formula & system & functional & remark & result \\
\hline
amorphous InGaZnO4 of low density (4.75 g/cm³) & O atom (neighbours Ga at 2.01 Å (which has 4 O), Zn at 2.05 Å (4 O), Zn at 2.06 Å (4 O), In at 2.23 Å (6 O); 2.28 Å from the defect) at an O vacancy (charge +2; the missing O was bonded to 2 Ga and 2 Zn; nearest metals Ga at 1.7 Å, Zn at 2.1 Å, Ga at 2.5 Å, Zn at 2.7 Å and Ga at 3.1 Å), 1 eV broadening, energy scale calibrated to ZnO's measured peak & LAK with a full core hole on r2SCAN geometries & not checked against measurements; a learned potential made the glass; includes a lasting rearrangement of the glass & O K-edge absorption cross section at the 1st of 3 peaks 1.13 Mb; oxygen K-edge photoabsorption cross section at peak 2 of 3 0.91 Mb; O K-edge NEXAFS cross section at the 3rd of 3 maxima 0.40 Mb \\
amorphous In-Ga-Zn-O (In:Ga:Zn = 2:1:3) & O atom (neighbours Zn at 2.00 Å (which has 4 O), In at 2.12 Å (5 O), In at 2.20 Å (4 O), Zn at 2.27 Å (5 O); 2.88 Å from the defect) at an O vacancy (charge 0; the missing O was bonded to 3 In and 1 Zn; nearest metals Zn at 1.9 Å, In at 1.9 Å, In at 2.1 Å, In at 2.3 Å and Ga at 3.3 Å), 1 eV broadening, energy scale calibrated to ZnO's measured peak & LAK with a full core hole on r2SCAN geometries & not checked against measurements; a learned potential made the glass & O K-edge absorption cross section at the 1st of 5 peaks 0.52 Mb; oxygen K-edge photoabsorption cross section at peak 2 of 5 0.71 Mb; O K-edge NEXAFS cross section at the 3rd of 5 maxima 0.86 Mb; photoabsorption cross-section σ at O K-edge peak 4 of 5 0.78 Mb; photoabsorption cross-section σ at O K-edge peak 5 of 5 0.32 Mb \\
amorphous In-Ga-Zn-O (In:Ga:Zn = 3:2:1) & O atom (neighbours In at 2.16 Å (which has 6 O), In at 2.16 Å (5 O), In at 2.18 Å (5 O), In at 2.24 Å (6 O)), defect-free, quenched sample 7, 1 eV broadening, energy scale calibrated to ZnO's measured peak & r2SCAN with half a core hole & not checked against measurements; a learned potential made the glass & O K-edge absorption cross section at the 1st of 3 peaks 1.13 Mb; oxygen K-edge photoabsorption cross section at peak 2 of 3 1.20 Mb; O K-edge NEXAFS cross section at the 3rd of 3 maxima 1.26 Mb \\